{"formula": "initially unpassivated gold (100) surface with iodine adsorbed to an areal density of 5.9 atoms/nm²", "case": "reaction 1/2 I2(g) → I(surface), 1.34 nm² surface cell", "xc": "r2SCAN+rVV10", "remark": "this method missed its lab check", "integral reaction energy at this coverage, averaged from zero coverage [eV]": -1.45, "coverage-averaged reaction energy, 3.0 nm⁻² → this coverage [eV]": -1.35}
{"formula": "surface reaction Si2H6* + Cl* → SiH3SiH2* + HCl* on an Ni/Si-terminated NiSi(111) slab precovered with 6.9 Cl adatoms per nm²", "case": "surface cell area 1.16 nm²", "xc": "harmonic transition-state theory on r2SCAN+rVV10//rev-vdW-DF2", "remark": "the same calculation in rev-vdW-DF2 missed its lab check on clean surfaces' barriers; the layer rearranges into a higher form than its reference, and a lower one may exist; the surface itself rearranges", "log10 of the forward rate coefficient in s⁻¹ per surface site at 200 °C, for unit coverages of the reactants": 1.5, "log10 of the forward rate coefficient in s⁻¹ per surface site at 300 °C, for unit coverages of the reactants": 3.4, "log10 of the forward rate coefficient in s⁻¹ per surface site at 400 °C, for unit coverages of the reactants": 4.7}